Computed values

Task: estimate the PBE result for Pb₄LiCs₃ (R3m, No. 160).
Answer: enthalpy of formation -0.20 eV per atom

Q: What does rev-vdW-DF2 give for AgAs₄O₆Br (R3m, No. 160)?
A: The volume per atom is 17.6 Å³ per atom.

Task: estimate the r2SCAN+rVV10 result for VRbN₂ (P4/nmm, No. 129).
Answer: mass density 4.45 g/cc, formation energy ΔEcp relative to the most competing phases 85 meV/atom, atomisation energy per atom 4.74 eV per atom and Fermi-level density of states 0.05 per eV per atom

Q: What does r2SCAN give for CaBeSiO4 (I-4)?
A: The volume per atom is 11.9 Å³ per atom.

Task: estimate the PBE result for Ag2SmO4 (I41/a) (remark: 4f moments left out).
Answer: total magnetic moment per atom 0.09 μ_B/atom

Q: What does r2SCAN give for LuNi2B2 (C2/c)?
A: The bulk modulus B0 is 179 GPa.

Task: estimate the r2SCAN result for V₇MgO₈ (Fm3̄m, No. 225).
Answer: mass density 5.37 g/cc and atomisation energy per atom 5.87 eV per atom

Q: What does PBE give for Ac2O2Se (P21/m)?
A: The enthalpy of formation is -3.04 eV per atom.